First-principles data

r2SCAN+rVV10 run on C10H12ClN3O3S (Cc) finished: electrons per atom (filled shells, C 2p) = 2.8, band centre from the valence band top (filled shells, C 2p) = -4.48 eV, electrons per atom (filled shells, H 1s) = 0.6, band centre from the valence band top (filled shells, H 1s) = -5.66 eV, electrons per atom (filled shells, O 2p) = 4.5, band centre from the valence band top (filled shells, O 2p) = -3.72 eV
r²SCAN run on Ni3Rh2Ga8 intermetallic (Cmmm) finished: electrons per atom (filled shells, Ni 3d) = 8.9, band centre from the Fermi level (filled shells, Ni 3d) = -2.32 eV, electrons per atom (filled shells, Rh 4d) = 8.4, band centre from the Fermi level (filled shells, Rh 4d) = -3.02 eV, electrons per atom (filled shells, Ga 4s) = 1.1, band centre from the Fermi level (filled shells, Ga 4s) = -7.18 eV
r2SCAN+rVV10 run on (C6H10O4N2)Cl2 (P-1) finished: electrons per atom (filled shells, C 2p) = 2.3, band centre from the valence band top (filled shells, C 2p) = -6.04 eV, electrons per atom (filled shells, H 1s) = 0.4, band centre from the valence band top (filled shells, H 1s) = -8.62 eV, electrons per atom (filled shells, O 2p) = 4.5, band centre from the valence band top (filled shells, O 2p) = -5.54 eV
r²SCAN run on NaCaBeSi2O6F (P212121) finished: electrons per atom (filled shells, Si 3p) = 0.9, band centre from the valence band top (filled shells, Si 3p) = -4.04 eV, electrons per atom (filled shells, O 2p) = 5.2, band centre from the valence band top (filled shells, O 2p) = -2.26 eV, electrons per atom (filled shells, F 2p) = 5.7, band centre from the valence band top (filled shells, F 2p) = -2.98 eV